DFT results

LaZrCo2Si2 (space group P-3m1), (0001) plane strained biaxially by -2% / SevenNet-l3i5 (machine-learned potential) (remark: without LO-TO splitting) / highest Γ-point phonon frequency 307 1/cm
Ba2YAlO5 (space group Imma), lattice fixed to that of Ba2InAlO5 / HSE06 hybrid DFT / calculated electronic band gap 4.62 eV